According to LAK on r2SCAN geometries, an In atom (bonded to 6 O; 3.89 Å from the defect) at interstitial H (charge -1; as H on metal; nearest metals In at 1.8 Å, In at 2.2 Å, In at 2.8 Å, In at 3.0 Å and In at 3.3 Å) in amorphous indium zinc oxide with an atomic In:Zn ratio of 5:1 (remark: such values missed their lab check, which had only other elements; a learned potential made the glass; the structure isn't a minimum in HSE06; usually not the lowest form at this charge; the sign means little, as η is near 1) has a ¹¹⁵In NMR quadrupolar coupling parameter C_Q of -214 MHz.
At the DD-r2SCAN level, iron on the boron site (Fe_B) in cubic BN in F4̄3m (total magnetic moment 5 μB for q = 0 and 4 μB for q = -1) shows a (0/-1) acceptor level above the valence band of 3.74 eV and a (0/-1) acceptor level below the conduction band of 2.94 eV.
At the r2SCAN+rVV10 level, the removal of one surface atom as ZrBr4(g) on initially bare monoclinic ZrO2(-111), after adsorbing 10.5 HBr per nm² (1.33 nm² cell) (remark: not checked against measurements; a rebuilt layer, which a real surface needn't reach; an upper bound) shows a removal energy at the easiest site found, with any ligands taken from the surface of 2.95 eV.
According to CCSD(T)//ωB97X-D3(BJ), gaseous Mg(EtCp)(NH2) (name: amido(ethylcyclopentadienyl)magnesium) (remark: not checked against measurements) has a first vertical ionization energy of 8.25 eV and an adiabatic IE of 8.04 eV.
According to r2SCAN, beryllium on the carbon site (Be_C) in hexagonal Ta₂AlC in P6₃/mmc (remark: not checked against measurements) has a Be impurity formation energy, referenced to bulk Be and diamond of 2.46 eV.
According to HSE06 on r2SCAN+rVV10 geometries, Pca2₁ Hf₀.₅Zr₀.₅O₂ with Ba on 6.25% and W on 6.25% of the cation sites (σ = 0, Hf₁₄Zr₁₄Ba₂W₂O₆₄ SQS (one configuration), lowest path found for P reversal of 32 f.u., no constraint on the path) has a computed bandgap (at the transition state) of 4.05 eV.
According to r2SCAN, carbon hopping between interstitial positions in cubic GaP (path: the lowest for long-range travel, charge +2) (remark: not checked against measurements) has an energy barrier to migration with the cell volume changed hydrostatically by -1.5% of 1.267 eV, an energy barrier to migration with the cell volume changed hydrostatically by +1.5% of 1.200 eV, a migration energy at -2% biaxial strain in the (001) plane for the most favorable orientation of 1.482 eV, a migration energy at +2% biaxial strain in the (001) plane for the most favorable orientation of 1.265 eV, a lowest migration barrier over all orientations with uniaxial stress along [110] giving -1% strain of 1.305 eV and a lowest migration barrier over all orientations with uniaxial stress along [110] giving +1% strain of 1.208 eV.
At the LC-ωPBE-D3(BJ)/SMD//B3LYP-D4 level, the Si–N bond-breaking reaction between HF and Si(OH)₃-NH₂ (silicon nitride in the cluster approximation) under aqueous conditions (associative pathway, 6 additional explicit waters, etchant concentration 1 mol/L) (remark: this method missed its lab check; the change with temperature is unreliable; ωB97M-V's Si-N barriers are far below those from measured etch rates) shows a log10 of the Eyring rate constant per bond (s⁻¹) at 80 °C and 1 M etchant of 7.6.
According to all-electron r2SCAN ΔSCF on r2SCAN+rVV10 geometries, a C atom (bonded to 2 H and 2 C; C-C 1.52 Å) of gaseous butylamine (BuNH2) (isolated molecule) has a ΔBE(C 1s) vs. gas-phase CH₄ (reference C bonded to 4 H) of -0.28 eV.
According to r2SCAN on HSE06 geometries, the complex formed by aluminum on the silicon site and phosphorus on the silicon site (Al_Si–P_Si) in sinoite (Si₂N₂O) (charge -1, spin 1/2, about C1 symmetry, nucleus: N with 2 Si at 1.69 to 1.70 Å and 1 P at 1.89 Å, 1.89 Å from the atom with the most spin) (remark: this charge is never the stable one; in a test radical the isotropic part was over 25% off the all-electron value) has an a_iso(¹⁴N) of 98.9 MHz and a ¹⁴N anisotropic hyperfine constant b (A∥ = a + 2b) of 10.2 MHz.
At the HSE06 ΔSCF on r2SCAN geometries level, an In atom (with a share of the trapped electrons; neighbours O at 2.08, 2.18, 2.21 and 2.23 Å; nearest metal In at 2.99 Å; 1.88 Å from the defect) at an O vacancy with one H 4.0 Å away (charge -1; as H on metal; the missing O was bonded to 4 In; the metals nearest to the vacant site are In at 1.7 Å, In at 1.9 Å, In at 2.0 Å, Zn at 3.7 Å and Ga at 3.8 Å) in amorphous In-Ga-Zn oxide (In:Ga:Zn = 4:1:1) (remark: not checked against measurements; a learned potential made the glass; metals trap two of the electrons, and in HSE06 such forms are almost never as stable as charge +1; without the cell's charged background, about 0.2 eV higher per unit of positive charge) shows a XPS chemical shift ΔEb of the In 3d level relative to its mean in the defect-free film of 0.07 eV.
At the PBEsol on HSE06 geometries level, Mn on Si's site in 3C-SiC in F-43m (3C polytype, charge 0, spin 3/2, about Cs symmetry, nucleus: C with 3 Si at 1.87 to 1.89 Å and 1 Mn at 1.97 Å, 1.97 Å from the atom with the most spin, mean of 2 alike) shows an isotropic HFCC for ¹³C of -11.4 MHz, a dipolar ¹³C hyperfine coupling constant T (A∥ = a_iso + 2T) of -1.59 MHz and an integrated spin magnetization in the atom's Voronoi volume of -0.045 electrons.
According to rev-vdW-DF2//r2SCAN+rVV10, the reaction H(surface) + HCl(g) → Cl(surface) + H2(g) on germanium (110), monolayer hydrogen-terminated (one H per top Ge atom), after 8.8 H per nm² are replaced by chlorine (lateral cell area of 1.36 nm²) (remark: r2SCAN+rVV10 missed its lab check on metals) has a mean energy of reaction for building up this coverage from zero of -0.49 eV and an average reaction energy from 6.6 per nm² to this coverage of -0.20 eV.
At the optB88-vdW//rev-vdW-DF2 level, the reaction Al(N(CH3)2)(iPr-amd)* → Al(N(CH3)2)* + iPr-amd* on Al-terminated NiAl(100) (iPr-amd: N,N'-diisopropylacetamidinate) (remark: this method puts whole depositions too far uphill) shows a ΔE of reaction with adsorbates at infinite separation of -0.46 eV.
According to r2SCAN-D4/SMD//B3LYP-D4 with 12 explicit outer waters, the aqueous-phase deprotonation reaction [Sr(NH₂OH)(H₂O)₇]²⁺ → [Sr(NH₂OH)(OH)(H₂O)₆]⁺ + H⁺ (ligand, in any protonation state: hydroxylamine) (remark: the same calculation in ωB97M-V/SMD missed its lab check; the method's mean absolute error on like measurements is 2.6 log units) has a −log₁₀ Ka (T = 25 °C) of 11.9.
At the B2GP-PLYP-D3(BJ)//ωB97X-D3(BJ) level, the gas-phase dissociative ionization e⁻ + AsH(NEtMe)2 → AsH(NEtMe)⁺ + NEtMe + 2 e⁻ (remark: not checked against measurements) shows a 0 K thermochemical threshold energy of 8.85 eV.
At the LDA on r2SCAN+rVV10 geometries level, N on the O sublattice at the 180° domain boundary on (010) in polar orthorhombic Hf₀.₅Zr₀.₅O₂ (Pca2_1, No. 29) (with the tetragonal pattern kept and the polar layers in register, cations ordered in planes that alternate along c, at -1% biaxial strain across the polar axis, charge -1, defect at (0.25, 0.75, 0.25) of the non-polar parent's cell, 3-fold O site, one defect per 53 Å² of wall) (remark: not checked against measurements; uncorrected for its images' field, which can attract the wall) shows a magnitude of the defect energy difference between the two domains of 0.029 eV.
At the HSE06 level, the complex formed by hafnium on the aluminum site and silicon on the aluminum site (Hf_Al–Si_Al) in alpha-Al₂O₃ in R3̄c (charge +1, spin 1/2, about C3 symmetry, nucleus: O with 1 Si at 1.68 Å and 3 Al at 1.91 to 2.10 Å, 1.68 Å from the atom with the most spin, mean of 3 alike) (remark: this charge is never the stable one) shows a Fermi contact hyperfine coupling a_iso of ¹⁷O of -28.0 MHz, a ¹⁷O anisotropic hfi parameter (A∥ − a)/2 of -4.44 MHz, a ¹⁷O nuclear quadrupole coupling e²Qq/h of -3.45 MHz, an EFG asymmetry (Vxx − Vyy)/Vzz of 0.83, an integrated spin magnetization in the atom's Voronoi volume of 0.025 electrons and a net s-electron spin within the atom's projector augmented-wave sphere of 0.003 electrons.
At the r2SCAN level, cobalt at the Σ3 (112)[11̄0] symmetric tilt grain boundary in fcc iridium (one solute per 0.72 nm² of GB, occupying the Ir site that is most compressed) (remark: this method missed its lab check) shows a solute segregation energy, referenced to a substitutional site in bulk Ir (negative values favour segregation) of 0.10 eV.
According to harmonic transition-state theory on rev-vdW-DF2, BH₂OC(CH₃)(CHC(CH₃)(O))* → BHOC(CH₃)(CHC(CH₃)(O))* + H* on Ru(101̄1) (remark: this method missed its lab check on barriers; a lower, chelated state may have been missed; further bonds break past the saddle) has a lg(k_fwd/s⁻¹) at 200 °C of 13.0, a lg(k_fwd/s⁻¹) at 300 °C of 13.1 and a lg(k_fwd/s⁻¹) at 400 °C of 13.1.
At the RPBE level, Bi diffusion along the Cu(111)/N-terminated TiN(111) coincidence interface (4:3 supercell match, relative rotation 30°, with the strain (-2.4% and -2.4%) applied to TiN) (remark: the same calculation in r2SCAN missed its lab check; an idealized interface) shows an activation energy for migration of the Bi–vacancy pair on Cu sites along [1̄01] of 1.09 eV and an activation energy for migration of the Bi–vacancy pair on Cu sites along [12̄1] of 1.09 eV.
At the HSE06 on r2SCAN+rVV10 geometries level, wurtzite Zn0.67Mg0.33O with Sr on 4.17% of the cation sites (stress-free, one quasi-random Zn30Mg16Sr2O48 cell, lowest unconstrained path found for polarization reversal in 48 formula units) (remark: not checked against measurements) shows a polarisation switching barrier of 47.2 meV per formula unit.
At the r2SCAN+rVV10//rev-vdW-DF2 level, the H-elimination step cyclo[C(CH₂CH₃)CH₂CH₂CH₂CH₂]* → cyclo[C(CH₂CH₃)CH₂CH₂CH₂CH]* + H* on a RuAl(110) slab with Al/Ru termination (remark: the same calculation in rev-vdW-DF2 missed its lab check; the slab's lower magnetic state isn't used) shows an Ea from the adsorbed reactant of 0.01 eV.
At the rev-vdW-DF2 level, the reaction Al(dmap)(CH3)2* → Al(CH3)2* + dmap* on Al/Cu-terminated θ-CuAl2(101) (dmap: 1-dimethylamino-2-propoxide) (remark: this method puts whole depositions too far uphill) shows a ΔE of reaction with adsorbates at infinite separation of 0.20 eV.